Simulation summary

Compound, Symmetry, Functional, Result
Ca8Mn6Ti2O23, Pmm2, r²SCAN+U, worst-axis ρ0λ 826 ×10⁻¹⁶ Ω m²; degree of transport spin polarisation -11 %
Mn2ZnN, R3m, r²SCAN, worst-axis ρ0λ 47.4 ×10⁻¹⁶ Ω m²
Y2BC2, I4/mmm, r²SCAN, worst-axis ρ0λ 23.6 ×10⁻¹⁶ Ω m²
Ce₂Pt₄Si₂P, Cm, r²SCAN, worst-axis ρ0λ 146 ×10⁻¹⁶ Ω m²; degree of transport spin polarisation 7 %